First-principles data

## peroxide center from intrinsic hole trapping (q = +2) in amorphous indium-gallium-zinc oxide with a metal atom ratio of 1:3:2, on atoms within a few Å of an O site at the top of the valence band, originally bonded to Zn at 1.93 Å, Zn at 2.07 Å, In at 2.09 Å, Zn at 2.14 Å
DD-PBE0 results
remark: a learned potential made the glass; not checked against measurements, and a related check on crystals missed; one site in one model
(2+/0) thermodynamic transition level below the conduction band edge: 2.71 eV
(2+/0) thermodynamic transition level above the valence band edge: 1.37 eV

## molybdenum adatom on graphene, unreacted with the surface
PBEsol results
remark: the same calculation in r2SCAN+rVV10 missed its lab check
atomic binding energy to the surface, referenced to the atom in vacuum (positive if bound): 0.40 eV

## Ni4/Ti(0001), lowest form found, unreacted with the surface
PBEsol results
remark: the same calculation in r2SCAN+rVV10 missed its lab check; the program warned about an electronic state; the slab's magnetism may be an artefact
Eb = [n E_adatom/slab − E_cluster/slab − (n − 1) E_slab]/n: 0.15 eV
detachment energy of one atom to an isolated adatom: 0.24 eV
formation energy per atom relative to the bulk metal: -0.29 eV
per-atom atomisation energy of the adsorbed cluster into gas-phase atoms, leaving the clean slab: 5.75 eV
splitting energy into 2-atom + 2-atom adsorbed clusters: 0.38 eV

## gas-phase reaction SeMeBr → SeMe + Br
CCSD(T)//PBE0-D3(BJ) results
BDE at 298 K: 209.9 kJ/mol

## atomic H adsorbed on bare InP(110), coverage 0.68 per nm²
RPBE-D3//r²SCAN+rVV10 results
remark: the same calculation in r2SCAN+rVV10 missed its lab check
Ead (negative values indicate attraction to the surface): -2.03 eV
adsorption energy relative to ½ H2: 0.26 eV

## aqueous cleavage of the Si-O bond of SiF-O at a corner of the cage Si4O6, whose other corners bear H (a cluster model of SiO2) by water, 3 further explicit waters, in pure water, associative path
r²SCAN-D4/SMD//B3LYP-D4 results
remark: this method missed its lab check; the change with temperature is unreliable
per-bond log10 TST rate (rate in s⁻¹) in water alone at T = 80 °C: 7.4
per-bond log10 TST rate (rate in s⁻¹) in water alone at T = 160 °C: 7.0

## In-Zn-O in the amorphous phase (In:Zn at. ratio 1:3), O atom (neighbours Zn at 1.90 Å (which has 4 O), Zn at 1.95 Å (3 O), Zn at 2.03 Å (5 O), Zn at 2.06 Å (5 O); 3.19 Å from the defect) at an O vacancy holding one H (charge -1; as H on metal; the missing O was bonded to 1 In and 3 Zn; nearest metals Zn at 1.9 Å, Zn at 2.0 Å, Zn at 2.1 Å, In at 2.1 Å and Zn at 3.0 Å)
HSE06 on r²SCAN geometries results
remark: such values missed their lab check; a learned potential made the glass; it may ionize in a larger cell; metals trap two of the electrons, and in HSE06 such forms are almost never as stable as charge +1
nuclear quadrupole coupling constant C_Q of ¹⁷O: -2.18 MHz
quadrupole asymmetry parameter η: 0.23

## holes self-trapped as a peroxide in the +2 charge state in amorphous indium gallium oxide (In:Ga atomic ratio 2:1), on atoms within a few Å of an O site at the top of the valence band, originally bonded to Ga at 1.86 Å, Ga at 1.87 Å, In at 2.15 Å, Fermi level at the conduction band minimum, against the perfect film
DD-PBE0 results
remark: a learned potential made the glass; not checked against measurements, and a related check on crystals missed; one site in one model
defect formation energy E^f[X^q] for q = +2: 3.30 eV

## gaseous AsHPh, name: hydrido(phenyl)arsenic
r²SCAN-D4//ωB97X-D3(BJ) results
remark: not checked against measurements
vertical ionization energy: 7.72 eV
adiabatic ionisation energy: 7.66 eV
VEA: 1.36 eV
adiabatic electron affinity: 1.42 eV
anion VDE: 1.41 eV

## hexagonal La2O3 [P-3m1], interstitial Au
r²SCAN with HSE06 band edges results
remark: a lower state may be missing; spin-orbit coupling matters here, and is left out; less sure for a partly filled d or f shell; r2SCAN misplaces the host's 4f levels; the host's gap may be too narrow
(3+/+) thermodynamic transition level above the valence band edge: 1.49 eV
(3+/+) thermodynamic transition level below the conduction band edge: 3.80 eV
(+/−) thermodynamic transition level above the valence band edge: 2.88 eV
(+/−) thermodynamic transition level below the conduction band edge: 2.41 eV

## germanium, substitutional nickel (NiGe), net spin 1 μB at charge -1 and 2 μB at charge -2
HISS results
remark: the spin is unsure
total mass-weighted distortion ΔQ (-1/-2): 2.44 amu^½ Å
maximum displacement of any atom between the q = -1 and q = -2 geometries: 0.09 angstrom

## clean Co(0001) surface, surface Co atom (bonded to 9 Co, and to 2 Si of the adsorbate; 0.1 Å above the adsorbate-free surface's top heavy atom) beside reacted Si2Cl6 (split into Cl3Si2 (on Co) and 3 × Cl (on Co)), coverage 1.19 per nm²
RPBE ΔSCF on r²SCAN+rVV10 geometries results
remark: its lab check passed, but had no case like this; other products may be lower; about the mean of a spin-split line
Co 2p3/2 chemical shift referenced to the substrate's own Co 2p3/2 line: 0.03 eV

## CH2CH* dissociation to CH2* and CH* on the silicon-terminated (021) surface of C49-phase TiSi2 (a < c < b setting)
r²SCAN+rVV10//rev-vdW-DF2 results
remark: not checked against measurements
ΔE of reaction with adsorbates at infinite separation: -0.42 eV

## amorphous phase of In-Ga-Zn-O with 4:2:3 cation stoichiometry, O atom (neighbours Zn at 2.02 Å (which has 5 O), In at 2.09 Å (4 O), In at 2.32 Å (5 O), In at 2.33 Å (5 O); 2.53 Å from the defect) at an O vacancy (charge +2; the missing O was bonded to 1 In, 1 Ga and 1 Zn; nearest metals Zn at 2.1 Å, Ga at 2.4 Å, In at 2.5 Å, In at 3.0 Å and Zn at 3.0 Å)
LAK ΔSCF on r²SCAN geometries results
remark: not checked against measurements; a learned potential made the glass; without the cell's charged background, about 0.2 eV higher per unit of positive charge
core-electron binding energy shift ΔCEBE of O 1s from the O mean in the defect-free film: 0.11 eV

## oxygen-vacancy–sulfur complex near the interface of an amorphous Al2O3 film on amorphous InGaZn4O7, 0.2 Å into the amorphous Al2O3 from interface 1
HSE06 results
remark: one site in one model
total spin magnetization in charge state +4: 0.00 Bohr magnetons
d(S–O), shortest bond of the S atom, q = +4: 1.573 angstrom
atomic charge of S in the intrinsic atomic orbital basis, charge state +4: 0.82 e

## clean Ir(111) surface, (dimethylamino)trimethylsilane adsorbed, 1.02 nm² cell, gas at 10 Pa
transition-state theory on r²SCAN+rVV10 results
log10 θeq of the intact molecule at 250 °C, neglecting reactions: -1.5

## gaseous AlF2I, 10 Pa in 100 Pa of N2
unimolecular rate theory on r²SCAN-D4//PBE0-D3(BJ) results
remark: the same calculation in ωB97M-V missed its lab check on main-group rates
upper bound on the total one-step unimolecular decomposition rate constant, as log10(k/s⁻¹), at 100 °C: -32.1
upper bound on the total one-step unimolecular decomposition rate constant, as log10(k/s⁻¹), at 200 °C: -22.8
upper bound on the total one-step unimolecular decomposition rate constant, as log10(k/s⁻¹), at 300 °C: -16.8
upper bound on the total one-step unimolecular decomposition rate constant, as log10(k/s⁻¹), at 400 °C: -12.6

## clean TiN(100), Mo(C6H6)2 adsorbed on a full inhibitor layer of acetic acid (bound by AcOH → C2H3O2* + ½ H2; 5.6 per nm²), less one molecule per cell,, 1.78 nm² cell
optB88-vdW//r²SCAN+rVV10 results
remark: not checked against measurements; a structure isn't fully relaxed
energy of molecular adsorption, with negative values meaning bound: -1.20 eV

## Si(100)-2×1 surface saturated with H–Si–Si–OH dimers, all oriented the same way within a row, C atom (in C5H8O2; bonded to O and 2 C, and to Si of the surface) of reacted acetylacetone (enol) (inserted into a surface Si-Si bond), coverage 0.85 per nm²
HSE06 ΔSCF on r²SCAN+rVV10 geometries results
remark: not checked against measurements; other products may be lower
C 1s CLS (ref. C in gas-phase acacH, bonded to O and 2 C, heavy-neighbour distances 1.25, 1.43 and 1.50 Å): -2.38 eV

## sapphire (alumina), tungsten at an interstitial site (W_i), with the pure elements as reservoirs
rev-vdW-DF2 with HSE06 band edges results
remark: a lower state may be missing; an unsure finite-size correction; the guest may have taken a host atom's site; not checked against measurements
defect formation energy with EF halfway between the VBM and CBM: 10.42 eV
defect charge state q (EF at midgap): 3 e

## ordered inverse spinel zinc orthostannate [P4_122, tetragonal], chlorine at an interstitial site (Cl_i)
DD-RSH-CAM results
remark: a lower state may be missing; a further charge may be stable; this method missed its lab check
lowest stable charge state: -1 e

## Cu2O(100) with 5.6 bridging OH per nm² (a model of copper's native oxide), reaction O-[C3H9Si]* + HfCl4 → O-HfCl3* + [C3H9Si]Cl at a full inhibitor layer of (dimethylamino)trimethylsilane (bound by SiMe3(NMe2) + H* → SiC3H9* + C2H7N; 2.8 per nm²), less one molecule per cell,, 1.43 nm² cell, gas at 10 Pa
transition-state theory on optB88-vdW//r²SCAN+rVV10 results
remark: not checked against measurements; with estimated vibrations
log10 of the forward rate constant from the adsorbed state (s⁻¹) at 250 °C: -8.6

## melt-quenched amorphous InGaZnO4 (quench rate 3 K/ps), In atom (with a share of the trapped electrons; neighbours O at 2.22, 2.28, 2.29 and 2.44 Å; nearest metal Zn at 2.57 Å; 2.66 Å from the defect) at interstitial H (charge -1; as a hydroxyl; nearest metals Ga at 2.4 Å, In at 2.4 Å, Zn at 2.4 Å, In at 2.7 Å and Ga at 3.4 Å)
LAK ΔSCF on r²SCAN geometries results
remark: not checked against measurements; a learned potential made the glass; metals trap two of the electrons, and in HSE06 such forms are almost never as stable as charge +1; includes a lasting rearrangement of the glass; without the cell's charged background, about 0.2 eV higher per unit of positive charge
core-electron binding energy shift ΔCEBE of In 3d from the In mean in the defect-free film: -0.14 eV

## freestanding monolayer h-BN with Ti substituted at the B site
rev-vdW-DF2 results
remark: the electrons may not be bound; such values missed their lab check
(0/−) thermodynamic transition level above the valence band edge: 4.36 eV
CTL (0/-1) w.r.t. vacuum: -1.61 eV